Relaxed structures from a DFT study of Fe on Ga's site at the Sb core of the 90° Shockley partial in GaSb (F-43m)

They can include metastable forms and reference structures, such as a clean host or a free molecule. Learned potentials proposed many of the starting structures, and made any amorphous part.

The defect in the dipole's cell (FeGa287Sb288, charge -2, net moment 3 μB), relaxed in r2SCAN:
576
Lattice="21.2393 -21.3152 0.0118 23.7565 21.3152 -0.032 0 0 17.3492" pbc="T T T"
Sb 22.116 -18.207 0.013
Ga 24.591 -17.31 0.011
Sb 24.487 -14.653 0.008
Sb 16.973 -14.637 0.01
Ga 19.48 -13.751 0.011
Ga 26.953 -13.718 0.002
Sb 11.883 -11.091 0.016
Sb 19.444 -11.087 0.009
Sb 26.92 -11.077 0
Ga 21.952 -10.206 0.006
Sb 29.428 -7.563 -0.003
Sb 21.984 -7.546 0.008
Ga 24.491 -6.655 0.004
Ga 31.919 -6.69 0.019
Ga 9.302 -6.619 0.016
Ga 16.982 -6.643 0
Sb 39.19 -4.089 -0.013
Sb 9.21 -3.955 0.018
Sb 24.609 -3.996 0.004
Sb 31.974 -4.05 0.028
Ga 4.144 -3.102 0.017
Ga 19.655 -3.107 0.002
Ga 27.119 -3.095 0.001
Sb 20.009 -0.46 0.003
Ga 1.226 0.448 0.036
Ga 22.525 0.453 -0.011
Sb 22.863 3.101 0
Sb 38.342 3.073 0.014
Sb 15.519 3.235 0
Ga 25.395 4 0.004
Ga 40.832 4.014 -0.015
Ga 17.998 4.055 0.003
Sb 33.106 6.599 0.014
Sb 18.069 6.688 0.007
Sb 25.509 6.661 0.001
Ga 28.036 7.536 0.007
Ga 35.631 7.528 -0.005
Ga 20.555 7.564 -0.001
Sb 13.124 10.187 -0.015
Sb 20.575 10.211 0.003
Sb 28.067 10.204 -0.001
Ga 15.608 11.057 0.027
Ga 23.063 11.108 -0.006
Ga 30.584 11.095 0.011
Sb 23.021 13.764 -0.008
Sb 30.554 13.766 -0.006
Ga 18.045 14.587 -0.013
Ga 25.514 14.655 -0.012
Sb 25.406 17.313 -0.018
Ga 20.387 18.187 -0.015
Sb 3.77 -0.447 0.1
Ga 8.599 0.431 0.077
Ga 33.132 3.901 0.11
Sb 15.575 13.691 0.071
Ga 34.469 -3.201 0.171
Ga 14.946 0.676 0.343
Sb 34.844 -0.618 0.7
Ga 12.658 0.665 1.339
Sb 37.55 -0.636 1.916
Sb 13.226 -3.858 2.002
Sb 11.879 3.156 2.023
Sb 30.628 -11.094 2.145
Ga 13.172 -6.547 2.094
Ga 15.856 -3.044 2.143
Ga 26.283 0.449 2.105
Ga 42.5 0.467 2.142
Ga 7.029 4.056 2.121
Ga 14.289 4.149 2.134
Ga 9.417 7.595 2.096
Ga 24.113 18.195 2.147
Sb 18.379 -18.194 2.177
Ga 20.867 -17.297 2.181
Sb 20.748 -14.643 2.176
Sb 28.19 -14.621 2.153
Ga 15.664 -13.775 2.178
Ga 23.24 -13.758 2.173
Sb 15.66 -11.091 2.17
Sb 23.198 -11.103 2.171
Ga 33.127 -10.274 2.162
Ga 10.624 -10.162 2.191
Ga 18.179 -10.198 2.18
Ga 25.687 -10.205 2.172
Sb 33.111 -7.652 2.17
Sb 25.712 -7.557 2.171
Sb 10.634 -7.463 2.179
Sb 18.214 -7.527 2.187
Ga 20.742 -6.654 2.179
Ga 28.204 -6.674 2.164
Sb 5.453 -3.968 2.195
Sb 20.865 -3.992 2.186
Sb 28.297 -4.028 2.165
Ga 37.974 -3.237 2.168
Ga 23.394 -3.093 2.171
Ga 30.778 -3.136 2.188
Ga 7.961 -3.02 2.231
Sb 31.217 -0.533 2.161
Sb 16.411 -0.429 2.244
Sb 23.727 -0.445 2.157
Ga 18.904 0.446 2.204
Sb 4.594 3.101 2.169
Sb 19.153 3.101 2.174
Sb 26.657 3.097 2.156
Ga 29.243 3.943 2.166
Ga 36.896 3.9 2.161
Ga 21.652 3.997 2.172
Sb 29.31 6.626 2.164
Sb 36.908 6.599 2.152
Sb 21.768 6.654 2.168
Sb 14.353 6.759 2.169
Ga 31.856 7.497 2.2
Ga 16.849 7.564 2.175
Ga 24.27 7.557 2.168
Sb 16.854 10.196 2.189
Sb 24.307 10.218 2.166
Sb 31.871 10.196 2.175
Ga 19.33 11.092 2.171
Ga 26.814 11.111 2.165
Sb 19.285 13.738 2.169
Sb 26.787 13.776 2.16
Ga 21.758 14.64 2.16
Ga 29.295 14.682 2.166
Sb 21.645 17.292 2.15
Sb 23.767 20.853 2.157
Ga 35.577 -6.774 2.273
Ga 5.083 0.458 2.25
Sb 34.369 2.933 2.261
Sb 35.53 -4.15 2.378
Sb 7.674 -0.356 2.415
Fe 33.586 0.464 2.625
Sb 12.668 -0.378 3.871
Ga 12.077 -2.973 4.226
Ga 29.898 0.395 4.228
Ga 38.626 0.442 4.17
Ga 10.673 4.11 4.222
Sb 10.657 6.738 4.25
Sb 22.124 -18.204 4.348
Sb 16.968 -14.654 4.34
Sb 24.48 -14.656 4.343
Ga 19.476 -13.764 4.344
Ga 26.958 -13.765 4.336
Sb 19.446 -11.101 4.341
Sb 26.907 -11.12 4.336
Ga 14.392 -10.156 4.329
Ga 21.953 -10.217 4.34
Ga 29.389 -10.245 4.321
Sb 21.987 -7.558 4.34
Sb 29.384 -7.616 4.332
Sb 14.409 -7.461 4.303
Ga 31.881 -6.823 4.338
Ga 24.49 -6.657 4.338
Sb 31.88 -4.215 4.332
Sb 24.608 -4.004 4.335
Ga 4.11 -3.116 4.35
Ga 27.114 -3.108 4.329
Sb 27.391 -0.46 4.312
Sb 41.216 -0.458 4.251
Ga 1.243 0.457 4.327
Sb 30.477 3.025 4.348
Sb 15.438 3.101 4.277
Sb 22.877 3.102 4.336
Sb 38.305 3.096 4.299
Sb 8.206 3.229 4.324
Ga 17.926 3.984 4.336
Ga 25.411 3.996 4.324
Ga 40.822 3.995 4.306
Sb 18.038 6.638 4.341
Sb 25.525 6.664 4.328
Ga 20.529 7.532 4.334
Ga 35.628 7.508 4.327
Ga 13.13 7.605 4.336
Ga 28.053 7.551 4.324
Sb 13.119 10.226 4.341
Sb 20.561 10.184 4.333
Sb 28.093 10.228 4.327
Ga 23.048 11.091 4.334
Ga 30.616 11.141 4.333
Sb 23.009 13.748 4.329
Sb 30.62 13.832 4.326
Ga 18.046 14.609 4.345
Ga 25.499 14.64 4.325
Sb 25.382 17.297 4.317
Ga 20.396 18.207 4.313
Ga 24.599 -17.305 4.35
Sb 11.883 -11.105 4.354
Ga 16.956 -6.605 4.354
Ga 9.387 -6.498 4.357
Sb 39.203 -4.062 4.353
Sb 17.044 -3.933 4.364
Sb 9.411 -3.787 4.359
Ga 19.619 -3.085 4.351
Sb 3.754 -0.457 4.35
Sb 19.987 -0.439 4.426
Ga 15.153 0.429 4.392
Ga 22.538 0.451 4.363
Ga 33.119 3.859 4.401
Sb 33.101 6.573 4.394
Ga 15.618 11.046 4.364
Sb 15.595 13.671 4.399
Ga 34.278 -3.218 4.557
Ga 8.79 0.662 4.69
Sb 33.791 -0.628 4.957
Ga 11.072 0.653 5.693
Sb 31.166 -0.659 6.291
Sb 37.648 -0.499 6.422
Ga 42.488 0.452 6.417
Sb 11.82 3.142 6.37
Ga 9.429 7.578 6.44
Sb 18.356 -18.206 6.51
Ga 20.851 -17.311 6.516
Sb 20.738 -14.653 6.516
Sb 28.189 -14.612 6.52
Ga 15.695 -13.75 6.506
Ga 23.233 -13.769 6.515
Sb 15.671 -11.076 6.493
Sb 23.189 -11.113 6.513
Sb 30.632 -11.102 6.486
Ga 10.623 -10.168 6.521
Ga 18.191 -10.199 6.507
Ga 25.678 -10.219 6.503
Ga 33.119 -10.244 6.522
Sb 25.696 -7.571 6.508
Sb 33.11 -7.622 6.529
Sb 10.632 -7.471 6.522
Sb 18.227 -7.536 6.503
Ga 20.751 -6.658 6.507
Ga 28.189 -6.705 6.502
Ga 13.167 -6.551 6.493
Sb 28.255 -4.066 6.507
Sb 5.426 -4.003 6.508
Sb 20.876 -4.001 6.504
Sb 13.214 -3.86 6.482
Ga 30.74 -3.246 6.48
Ga 37.951 -3.158 6.505
Ga 23.404 -3.102 6.505
Ga 7.92 -3.048 6.506
Sb 23.749 -0.455 6.52
Ga 26.26 0.469 6.494
Sb 4.594 3.114 6.509
Sb 19.129 3.09 6.508
Sb 26.636 3.113 6.502
Ga 14.307 4.006 6.462
Ga 21.643 3.984 6.499
Ga 29.202 3.982 6.474
Ga 37.027 3.967 6.514
Ga 7.041 4.068 6.52
Sb 21.762 6.646 6.502
Sb 36.945 6.644 6.495
Sb 14.332 6.655 6.483
Sb 29.293 6.654 6.502
Ga 16.819 7.529 6.509
Ga 24.268 7.541 6.496
Ga 31.831 7.535 6.525
Sb 16.842 10.17 6.529
Sb 24.304 10.203 6.498
Sb 31.862 10.22 6.511
Ga 19.326 11.062 6.502
Ga 26.811 11.091 6.496
Sb 19.294 13.707 6.496
Sb 26.775 13.755 6.491
Ga 21.759 14.644 6.495
Ga 29.279 14.652 6.489
Sb 21.65 17.302 6.484
Ga 24.121 18.205 6.487
Sb 23.799 20.869 6.466
Ga 35.597 -6.792 6.58
Sb 35.558 -4.169 6.639
Ga 15.808 -3.004 6.556
Sb 7.334 -0.433 6.611
Ga 4.854 0.452 6.556
Ga 18.674 0.45 6.585
Sb 34.519 3.028 6.616
Sb 16.07 -0.345 6.74
Ga 35.176 0.418 6.913
Sb 11.07 -0.41 8.202
Ga 30.12 0.429 8.53
Ga 38.888 0.423 8.544
Sb 14.442 -7.517 8.639
Sb 39.201 -4.098 8.649
Ga 11.707 -3.003 8.552
Sb 27.532 -0.456 8.611
Sb 41.38 -0.467 8.625
Sb 30.476 3.076 8.636
Ga 10.687 4.089 8.558
Sb 10.649 6.715 8.607
Ga 13.134 7.558 8.648
Sb 22.119 -18.208 8.686
Ga 24.593 -17.309 8.685
Sb 24.489 -14.652 8.682
Sb 16.969 -14.643 8.682
Ga 19.477 -13.754 8.686
Ga 26.955 -13.717 8.677
Sb 11.879 -11.102 8.693
Sb 19.441 -11.09 8.683
Sb 26.921 -11.076 8.675
Ga 14.401 -10.197 8.666
Ga 21.95 -10.207 8.681
Ga 29.413 -10.204 8.655
Sb 29.429 -7.561 8.67
Sb 21.982 -7.547 8.683
Ga 24.49 -6.656 8.679
Ga 31.922 -6.694 8.692
Ga 9.301 -6.62 8.691
Ga 16.98 -6.647 8.675
Sb 9.209 -3.955 8.693
Sb 17.102 -3.985 8.67
Sb 24.607 -3.996 8.681
Sb 31.965 -4.048 8.688
Ga 4.144 -3.103 8.691
Ga 19.653 -3.108 8.678
Ga 27.119 -3.097 8.67
Sb 20.008 -0.461 8.679
Ga 1.23 0.448 8.708
Ga 22.524 0.454 8.663
Sb 8.269 3.109 8.658
Sb 22.863 3.101 8.673
Sb 38.344 3.055 8.672
Sb 15.519 3.234 8.674
Ga 33.086 3.89 8.72
Ga 25.394 4.002 8.669
Ga 40.837 4.01 8.662
Ga 17.999 4.055 8.676
Sb 33.097 6.591 8.689
Sb 18.069 6.688 8.679
Sb 25.508 6.662 8.673
Ga 28.034 7.536 8.672
Ga 35.626 7.513 8.662
Ga 20.555 7.564 8.672
Sb 13.126 10.184 8.657
Sb 20.576 10.211 8.675
Sb 28.067 10.203 8.672
Ga 15.611 11.048 8.7
Ga 23.064 11.106 8.667
Ga 30.583 11.095 8.682
Sb 15.582 13.68 8.739
Sb 23.022 13.762 8.663
Sb 30.554 13.766 8.668
Ga 18.051 14.579 8.659
Ga 25.514 14.654 8.662
Sb 25.407 17.311 8.654
Ga 20.396 18.183 8.657
Sb 3.773 -0.447 8.774
Ga 8.598 0.431 8.752
Ga 34.469 -3.262 8.86
Ga 14.947 0.676 9.017
Sb 34.99 -0.686 9.365
Ga 12.658 0.664 10.013
Sb 37.624 -0.657 10.601
Sb 13.225 -3.859 10.677
Sb 11.879 3.156 10.697
Sb 28.191 -14.621 10.827
Ga 23.243 -13.756 10.847
Sb 15.648 -11.111 10.845
Sb 23.201 -11.101 10.845
Sb 30.628 -11.097 10.819
Ga 33.128 -10.283 10.835
Ga 25.691 -10.201 10.846
Sb 33.114 -7.66 10.841
Sb 25.716 -7.55 10.845
Ga 28.212 -6.669 10.837
Ga 13.171 -6.549 10.768
Sb 28.304 -4.014 10.839
Ga 38.003 -3.271 10.843
Ga 23.39 -3.095 10.847
Ga 15.854 -3.045 10.817
Sb 31.09 -0.496 10.795
Sb 23.72 -0.445 10.836
Ga 26.273 0.454 10.779
Ga 42.511 0.467 10.812
Sb 4.595 3.101 10.843
Sb 19.153 3.102 10.848
Sb 26.644 3.101 10.832
Ga 36.928 3.844 10.837
Ga 21.653 3.998 10.846
Ga 29.223 3.954 10.836
Ga 7.03 4.055 10.795
Ga 14.29 4.148 10.808
Sb 29.301 6.633 10.838
Sb 36.881 6.56 10.827
Sb 21.768 6.655 10.843
Sb 14.354 6.757 10.843
Ga 9.418 7.593 10.771
Ga 16.851 7.56 10.85
Ga 24.27 7.557 10.842
Sb 24.307 10.218 10.84
Sb 31.868 10.196 10.849
Ga 19.332 11.089 10.845
Ga 26.814 11.109 10.839
Sb 19.289 13.734 10.843
Sb 26.787 13.774 10.835
Ga 21.763 14.636 10.835
Ga 29.294 14.682 10.84
Sb 21.65 17.288 10.824
Ga 24.118 18.193 10.821
Sb 23.774 20.852 10.831
Sb 18.386 -18.195 10.85
Ga 20.874 -17.296 10.855
Sb 20.75 -14.642 10.85
Ga 15.651 -13.802 10.852
Ga 10.622 -10.166 10.865
Ga 18.171 -10.211 10.855
Sb 10.633 -7.466 10.853
Sb 18.209 -7.536 10.862
Ga 35.591 -6.815 10.95
Ga 20.737 -6.659 10.854
Sb 5.453 -3.968 10.869
Sb 20.862 -3.996 10.861
Ga 30.803 -3.153 10.863
Ga 7.96 -3.019 10.905
Sb 16.41 -0.43 10.918
Ga 18.902 0.446 10.879
Ga 5.083 0.457 10.925
Ga 31.847 7.497 10.873
Sb 16.857 10.19 10.863
Sb 35.56 -4.189 11.048
Sb 34.282 3 10.957
Sb 7.675 -0.356 11.09
Ga 33.546 0.426 11.275
Sb 12.667 -0.378 12.545
Ga 12.076 -2.973 12.9
Sb 41.235 -0.463 12.922
Ga 29.889 0.43 12.941
Ga 38.659 0.443 12.883
Ga 10.673 4.109 12.896
Sb 10.657 6.737 12.924
Sb 22.127 -18.204 13.023
Ga 24.602 -17.305 13.025
Sb 16.968 -14.655 13.016
Sb 24.481 -14.656 13.017
Ga 19.478 -13.764 13.017
Ga 26.959 -13.765 13.011
Sb 11.88 -11.111 13.027
Sb 19.446 -11.102 13.016
Sb 26.908 -11.12 13.01
Ga 14.39 -10.161 13.003
Ga 21.954 -10.216 13.014
Ga 29.39 -10.248 12.995
Sb 21.989 -7.557 13.014
Sb 29.382 -7.618 13.006
Sb 14.408 -7.465 12.976
Ga 31.883 -6.842 13.01
Ga 24.492 -6.656 13.012
Ga 16.954 -6.608 13.028
Ga 9.386 -6.498 13.03
Sb 31.879 -4.229 13.011
Sb 39.214 -4.071 13.039
Sb 24.611 -4 13.009
Sb 17.042 -3.935 13.038
Sb 9.41 -3.787 13.033
Ga 4.111 -3.117 13.025
Ga 19.616 -3.086 13.025
Ga 27.119 -3.106 13.008
Sb 3.755 -0.457 13.026
Sb 27.388 -0.453 12.988
Ga 1.244 0.457 13.004
Ga 22.533 0.452 13.041
Sb 15.439 3.101 12.952
Sb 22.876 3.102 13.012
Sb 30.444 3.053 13.038
Sb 38.318 3.09 12.992
Sb 8.206 3.229 12.998
Ga 17.927 3.984 13.011
Ga 25.409 4 13.007
Ga 40.837 3.998 12.979
Sb 18.039 6.637 13.018
Sb 25.522 6.666 13.006
Ga 20.529 7.531 13.01
Ga 28.051 7.55 13.008
Ga 35.629 7.5 13.009
Ga 13.13 7.602 13.01
Sb 13.12 10.223 13.016
Sb 20.561 10.184 13.01
Sb 28.092 10.227 13.004
Ga 15.623 11.032 13.041
Ga 23.048 11.091 13.01
Ga 30.613 11.143 13.008
Sb 23.009 13.747 13.006
Sb 30.619 13.833 13
Ga 18.053 14.599 13.022
Ga 25.5 14.639 13.001
Sb 25.383 17.296 12.993
Ga 20.407 18.199 12.989
Sb 19.983 -0.439 13.102
Ga 15.152 0.43 13.066
Ga 33.071 3.886 13.145
Sb 33.092 6.587 13.075
Sb 15.604 13.655 13.081
Ga 34.293 -3.289 13.212
Ga 8.789 0.662 13.365
Sb 33.805 -0.696 13.723
Ga 11.071 0.653 14.368
Sb 31.171 -0.662 14.972
Sb 11.82 3.142 15.045
Sb 37.662 -0.499 15.107
Ga 42.487 0.453 15.103
Ga 14.306 4.006 15.137
Ga 9.429 7.577 15.114
Sb 23.798 20.868 15.141
Sb 18.359 -18.205 15.187
Ga 20.853 -17.31 15.189
Sb 20.74 -14.652 15.19
Sb 28.189 -14.612 15.195
Ga 23.234 -13.768 15.188
Ga 15.698 -13.747 15.185
Sb 15.673 -11.074 15.168
Sb 23.191 -11.111 15.187
Sb 30.632 -11.103 15.161
Ga 10.623 -10.166 15.195
Ga 18.193 -10.198 15.182
Ga 25.68 -10.217 15.177
Ga 33.119 -10.246 15.196
Sb 25.699 -7.568 15.182
Sb 33.109 -7.624 15.207
Sb 10.632 -7.469 15.195
Sb 18.228 -7.535 15.177
Ga 20.752 -6.658 15.181
Ga 28.193 -6.702 15.179
Ga 13.167 -6.551 15.166
Sb 28.26 -4.061 15.184
Sb 5.426 -4.003 15.183
Sb 20.876 -4 15.177
Sb 13.213 -3.859 15.156
Ga 30.755 -3.264 15.169
Ga 37.953 -3.16 15.183
Ga 23.404 -3.101 15.18
Ga 7.92 -3.048 15.181
Ga 15.807 -3.004 15.231
Sb 23.751 -0.454 15.193
Ga 4.853 0.451 15.233
Ga 26.264 0.469 15.183
Sb 4.594 3.114 15.184
Sb 19.129 3.09 15.184
Sb 26.634 3.113 15.185
Ga 21.643 3.985 15.177
Ga 29.2 3.98 15.199
Ga 37.033 3.975 15.2
Ga 7.04 4.068 15.195
Sb 21.762 6.647 15.179
Sb 36.949 6.649 15.176
Sb 14.332 6.655 15.159
Sb 29.293 6.652 15.185
Ga 16.819 7.527 15.187
Ga 24.268 7.542 15.176
Ga 31.828 7.542 15.216
Sb 16.843 10.168 15.21
Sb 24.303 10.203 15.175
Sb 31.861 10.225 15.185
Ga 19.326 11.062 15.18
Ga 26.811 11.091 15.173
Sb 19.294 13.707 15.179
Sb 26.775 13.755 15.167
Ga 21.759 14.644 15.172
Ga 29.28 14.652 15.164
Sb 21.65 17.302 15.166
Ga 24.122 18.205 15.163
Ga 35.597 -6.797 15.251
Sb 35.56 -4.173 15.324
Sb 7.334 -0.433 15.287
Ga 18.672 0.45 15.26
Sb 34.521 3.043 15.305
Sb 16.068 -0.345 15.415
Ga 35.222 0.452 15.633
Sb 11.07 -0.41 16.877
Ga 11.708 -3.003 17.227
Ga 10.687 4.09 17.233
Ga 14.405 -10.189 17.341
Ga 29.412 -10.204 17.329
Sb 14.444 -7.511 17.312
Sb 17.103 -3.982 17.344
Sb 27.552 -0.459 17.282
Sb 41.366 -0.464 17.303
Ga 30.159 0.403 17.315
Ga 38.872 0.434 17.251
Sb 8.269 3.109 17.333
Sb 30.514 3.06 17.328
Sb 10.649 6.716 17.282
Ga 13.133 7.561 17.324
